When an O dangling bond (backed by one Si) with added H near the interface of amorphous SiO2 on monolayer MoS2 (0.5 Å into the amorphous SiO2 from interface 1) is calculated with HSE06+D3(BJ) (remark: one site in one model; includes a wider rearrangement of the stack; a lower structure may be missing; this method missed its lab check), the binding energy (positive if bound) relative to interstitial H 5.1 Å into the amorphous SiO2 (Fermi level at the VBM of monolayer MoS2) is 1.25 eV and the binding energy (positive if bound) relative to interstitial H 5.1 Å into the amorphous SiO2 (Fermi level at mid-gap of monolayer MoS2) is 3.37 eV.